Simulation summary

crystal; space group; case; functional; result
Fe₃Ni; Immm; at 2 GPa; PBEsol; net magnetic moment μ 2.0 μ_B/atom
MoS3; Pnma; -1.2% biaxial strain in the (001) plane; B3LYP; theoretical E_g^dir 2.244 eV
ZrW₂MoSe₃S₅; Pm; -; optB88-vdW; mean density of states in a window of roughly ±0.4 eV centred on E_F 0.299 states/eV per atom
Co3Mn2Al2Ni; P-4m2; -; PBEsol; "calculated density 7.334 g/cm^3; average nearest-neighbor distance 2.441 Å; a-axis lattice constant 3.998 Å; unit cell dimension c 5.656 Å; ⟨d⟩ from the Al site to its 12 NNs 2.572 Å"
Fe₂TeO₆ (iron tellurate); P4₂/mnm; -; rSCAN; net magnetic moment μ 1.1 μ_B/atom
Ba₂IrCuO₆; I4/m; +3% biaxial strain in the (100) plane, other dimensions held; MACE-MPA-0 (machine-learned potential); "ΔE vs. the undeformed cell 14.21 meV atom⁻¹; mean in-plane normal stress in the tension-positive convention 5.046 GPa"
CrNiF6; R-3; -2% biaxial strain in the (0001) plane; PBEsol; "largest local spin magnetic moment μ_spin 1.773 μ_B; ΔE vs. the undeformed cell 1.625 meV atom⁻¹; mean in-plane normal stress in the tension-positive convention -1.198 GPa"
Sc3Ga2Al3P8; Cmm2; -; r²SCAN; harmonic average of the effective mass of holes over crystal directions 1.416 m₀